Simulation summary

a regular As-As bond with added S near the interface of Al2O3 on As-terminated In0.5Ga0.5As(001) (1.2 Å into the In0.5Ga0.5As from interface 1, the upper As-terminated (001) face of In0.5Ga0.5As against Al2O3) was studied in HISS (remark: one site in one model; shallow levels aren't counted; the passivant doesn't stay bonded at the defect; includes a wider rearrangement of the stack), where its stable charge with the Fermi level at the VBM of In0.5Ga0.5As equals 1 e and its stable charge with the Fermi level at the CBM of In0.5Ga0.5As equals 0.00 e.